Task: estimate the HSE06@PBE result for the (100) facet of InCl (Cmcm) (8.6 Å slab).
Answer: calculated smallest direct gap 2.363 eV

Q: What does DFT (PBEsol) give for the (001) facet of wolframite-type ZnWO4 (4.9 Å slab)?
A: The calculated smallest direct gap is 3.881 eV.

Q: What does PBE0@PBE give for the (110) facet of θ-Al2O3 (8.6 Å slab)?
A: The calculated smallest direct gap is 5.749 eV.
When bulk Al2O3 (corundum, R-3c) is measured, the band gap is 9.1 eV (300 K, normal-incidence specular reflectance).

Task: estimate the HSE06@PBE result for the (010) facet of GeSi2N4 (P21/m) (7.4 Å slab).
Answer: calculated smallest direct gap 2.247 eV

Q: What does HSE06 hybrid DFT give for the (11-20) facet of Al2AsBi (R3m) (8.4 Å slab)?
A: The calculated smallest direct gap is 1.652 eV.

Task: estimate the DFT (PBEsol) result for the (111) facet of Si (H-passivated thin film, t = 12.6 Å).
Answer: calculated smallest direct gap 1.613 eV
Experiment gives bulk Si (Fd-3m) a smallest direct gap of 3.4 eV (300 K).

Task: estimate the HSE06@PBE result for the (11-20) facet of MgZnSe2 (R3m) (4.1 Å slab).
Answer: calculated smallest direct gap 3.682 eV

Q: What does HSE06 hybrid DFT give for a 2D slab of Bi3SbTe6 (Pm) (1-layer-thick film)?
A: The calculated smallest direct gap is 1.550 eV.